| compound | symmetry | functional | result |
|---|---|---|---|
| Ge4Te3Se | R3m | r²SCAN+rVV10 | average atomic basin volume of germanium from Bader analysis 20.7 Å³; average atomic basin volume of tellurium from Bader analysis 33.1 Å³; average atomic basin volume of selenium from Bader analysis 29.1 Å³ |
| ZrBa4As4 | P42/nmc | r²SCAN+rVV10 | Zr–As nearest-neighbor distance 2.60 Å; Ba–As nearest-neighbor distance 3.31 Å |
| In3BaGe2 | C2/m | r2SCAN | per-atom electron population of the occupied Ba(5p) states 5.9; E_F-referenced center of mass of the occupied Ba 5p partial DOS -14.08 eV; per-atom electron population of the occupied In(5s) states 1.3; E_F-referenced center of mass of the occupied In 5s partial DOS -5.04 eV; per-atom electron population of the occupied In(5p) states 1.8; E_F-referenced center of mass of the occupied In 5p partial DOS -3.61 eV |
| PuCe3K3Se8 | R-3m | r²SCAN+rVV10 | DOS at the Fermi level 1.07 per eV per atom |